Compound & Symmetry & Theory & Remark & E_mix (ref. Sr2Si3 and Ba2Si3, both Cmcm) [meV/atom] \\
\hline
BaSrSi3 & Amm2 & r2SCAN meta-GGA & doubtful: the cell and its end members may not have kept one structure & 13.22 \\